HSE06 predicts that a neutral Li interstitial defect (Li_i) in K2ZnO2 in Ibam (30-atom supercell, referenced to the pure elements) (remark: doubtful: it includes the strain energy of another functional's geometry) has a formation enthalpy of 1.77 eV.
OFR2 gives a neutral Mn-site vacancy (V_Mn) in CaMnNiP2 in I-4m2 (25-atom supercell, referenced to the pure elements) (remark: doubtful: it includes the strain energy of another functional's geometry) a formation enthalpy of 0.42 eV.
MACE-MPA-0 (machine-learned potential) predicts that the neutral O self-interstitial (O_i) in Y6ZrO12 in R-3 (38-atom supercell, referenced to the pure elements) has a formation enthalpy of 0.27 eV.
WC predicts that a neutral H interstitial defect (H_i) in Zr4NbN5 in R-3m (30-atom supercell, referenced to the pure elements) (remark: doubtful: it includes the strain energy of another functional's geometry) has a formation enthalpy of 1.19 eV.
AM05 gives a neutral Sb-site vacancy (V_Sb) (4-fold site) in Ba2Pd4GaSb3 in P-4m2 (30-atom supercell, referenced to the pure elements) (remark: doubtful: it includes the strain energy of another functional's geometry) a formation enthalpy of 2.57 eV.
r2SCAN+SOC predicts that a neutral Si-on-Sn antisite (site 4 of 5) in Sn5Ge4Si in Cm (30-atom cell, from the pure elements) (remark: doubtful: it includes the strain energy of another functional's geometry) has a formation enthalpy of 0.31 eV.
HSE06 predicts that a neutral Mo-site vacancy (v_Mo) in VWMoRu in F-43m (32-atom supercell, referenced to the pure elements) (remark: doubtful: it includes the strain energy of another functional's geometry) has a formation enthalpy of 2.50 eV.
PBEsol predicts that a neutral Sr vacancy in Sr3Ta4O12 in Im-3 (38-atom cell, from the pure elements) has a formation enthalpy of 2.58 eV.
r²SCAN gives a neutral I-site vacancy (V_I) (next to 1 Ge and 2 Sr) in a sheet of SrGe2I6 (27-atom supercell, referenced to the pure elements) (remark: doubtful: it includes the strain energy of another functional's geometry) a formation enthalpy of 2.81 eV.
MACE-MPA-0 (machine-learned potential) gives the neutral Pd self-interstitial (Pd_i) in SrPd4Si2 in P42/mnm (28-atom supercell, referenced to the pure elements) a formation enthalpy of 2.09 eV.
r²SCAN predicts that a neutral S-site vacancy (V_S) (next to 3 Cr and 1 Cu) in CuZnCr4S8 in I-4m2 (28-atom supercell, referenced to the pure elements) has a formation enthalpy of 2.28 eV.
SevenNet-l3i5+D3(BJ) (machine-learned potential) gives the neutral F self-interstitial (F_i) in Na2RhF6 in P-31m (27-atom supercell, referenced to the pure elements) a formation enthalpy of 0.32 eV.